Calculated properties

1. 4H-CSi, (B<sub>Si</sub>–Cl<sub>C</sub>) defect complex, 4H polytype, charge -1, spin 1/2, on the hexagonal site of C and the quasi-cubic site of Si, about C1 symmetry, nucleus: Si with 3 C at 1.83 to 1.84 Å and 1 Cl at 2.44 Å, with the most spin: HSE06 (remark: the isotropic part lacks core polarization) principal ²⁹Si hyperfine value (smallest in size) -65.7 MHz, principal ²⁹Si hyperfine value (middle in size) -65.8 MHz, principal ²⁹Si hyperfine value (largest in size) -191 MHz
2. diamond cubic Si (space group #227), Be<sub>i</sub> center, charge +1, spin 1/2, about D3d symmetry, nucleus: Si with 1 Be at 2.30 Å and 4 Si at 2.35 to 2.43 Å, 2.3 Å from the atom with the most spin, mean of 6 alike: HSE06 (remark: the isotropic part lacks core polarization) principal ²⁹Si hyperfine value (smallest in size) 5.20 MHz, principal ²⁹Si hyperfine value (middle in size) 9.10 MHz, principal ²⁹Si hyperfine value (largest in size) 9.50 MHz